First-principles data

Task: estimate the r2SCAN+rVV10 result for the band of the bend of CH bonded to two C and Ru (mixed with the C-C stretch of CH bonded to two C and Ru; skeletal bend at CH bonded to two C and Ru; the highest in wavenumber of 6 such; 2 modes per cell) at the reacting site after the step Si-H* + RuCp2 → Si-Ru(C5H5)* + CpH on Si(100)-(2×1) with the dangling bond of each dimer atom saturated by H (cell covering 1.2 square nanometres) (remark: the product may have lower forms).
Answer: harmonic wavenumber (intensity-weighted mean) 1431 cm-1 and harmonic wavenumber with D in place of H 1308 cm-1

Task: estimate the r2SCAN+rVV10 result for the band of the twist of CH2 bonded to C and Si (mixed with the rock of CH3 bonded to C; the lower in wavenumber of 2 such; one mode per cell) at the reacting site after the step O-H* + Si(nPr)Cl3 → O-Si(nPr)Cl2* + HCl on α-cristobalite SiO2(101) with 4.9 single silanols per nm² (1.6 nm² cell) (remark: such values missed their lab check in r2SCAN+rVV10; the product may have lower forms).
Answer: harmonic wavenumber 1018 cm-1